Computed values

- Fe$_2$O(SO$_4$)$_2$ (C2/m): r2SCAN+U and HSE06 static dielectric constant κ 9.2
- MgP2 (Pna21), at 600 K: r2SCAN percentage ratio of third-order to harmonic forces under classical thermal sampling 25, four-phonon percentage of the total scattering rate of heat-carrying phonons 14, coherence contribution to lattice thermal conductivity in percent 3
- WMoSeS3 (P3m1): HSE06 with spin–orbit coupling intrinsic electrical conductivity in the a direction divided by the relaxation time at 600 K 0.00020 ×10¹⁸ per Ω m s, intrinsic electrical conductivity in the a direction divided by the relaxation time at 900 K 0.011 ×10¹⁸ per Ω m s
- BaSrMgAs2 (Cmc21): r2SCAN and r2SCAN+rVV10 (remark: signs depend on the cell's orientation) r$_{33}$ -2.15 pm/V, r$_{23}$ 1.74 pm/V, r$_{42}$ 1.07 pm/V, r$_{13}$ 1.03 pm/V, r$_{51}$ 0.80 pm/V
- GeF2 (P212121), electrons: r2SCAN with spin–orbit coupling 300 K Seebeck coefficient when doped to 1e+18 carriers per cubic centimeter -546 μV/K, 300 K Seebeck coefficient when doped to 1e+19 carriers per cubic centimeter -351 μV/K, 300 K Seebeck coefficient when doped to 1e+20 carriers per cubic centimeter -174 μV/K, 300 K Seebeck coefficient when doped to 1e+21 carriers per cubic centimeter -68 μV/K
- Ag$_2$In$_2$Te$_3$Se (C2): HSE06 with spin–orbit coupling intrinsic Seebeck coefficient at 600 K with DOS scattering -667 μV/K, intrinsic Seebeck coefficient at 900 K with DOS scattering -442 μV/K
- Ba$_4$Nb$_2$TeO$_{12}$ (R3m), electron transport: HSE06 with spin–orbit coupling 600 K Seebeck coefficient when doped to 1e+18 carriers per cubic centimeter -736 μV/K, 600 K Seebeck coefficient when doped to 1e+19 carriers per cubic centimeter -538 μV/K, 600 K Seebeck coefficient when doped to 1e+20 carriers per cubic centimeter -344 μV/K, 600 K Seebeck coefficient when doped to 1e+21 carriers per cubic centimeter -171 μV/K
- Mo2Sb2O11 (R-3m), holes: r2SCAN with spin–orbit coupling 900 K Seebeck coefficient when doped to 1e+18 carriers per cubic centimeter 846 μV/K, 900 K Seebeck coefficient when doped to 1e+19 carriers per cubic centimeter 647 μV/K, 900 K Seebeck coefficient when doped to 1e+20 carriers per cubic centimeter 449 μV/K, 900 K Seebeck coefficient when doped to 1e+21 carriers per cubic centimeter 251 μV/K
- iron cobalt boride (FeCoB) (Fmmm): PBEsol minority-spin electron-phonon coupling constant λ 0.39, transport e-ph coupling strength of minority-spin electrons 0.41
- BaY2F8 (C2/m): HSE06 ion-clamped dielectric constant 2.37, n 1.54, refractive index anisotropy (Δn) 0.025, reflectivity below the band gap 0.045, electronic polarizability α$_e$ 11.5 Å³ per formula unit; vs expt.: refractive index 1.51 (monoclinic, at 1000 nm, average over directions)
- scheelite-type barium tungsten oxide (I4$_1$/a), electron transport: HSE06 with spin–orbit coupling 300 K Seebeck coefficient when doped to 1e+18 carriers per cubic centimeter -677 μV/K, 300 K Seebeck coefficient when doped to 1e+19 carriers per cubic centimeter -480 μV/K, 300 K Seebeck coefficient when doped to 1e+20 carriers per cubic centimeter -288 μV/K, 300 K Seebeck coefficient when doped to 1e+21 carriers per cubic centimeter -132 μV/K
- silver manganese tin selenide (Ag$_2$MnSnSe$_4$) (Pmn2$_1$), at 300 K: r2SCAN+rVV10 phonon thermal conductivity in the a direction inside one 100 nm grain 0.54 W/m-K, κ$_L$ ∥ b (within one 100 nm grain) 0.33 W/m-K, phonon thermal conductivity in the c direction inside one 100 nm grain 0.44 W/m-K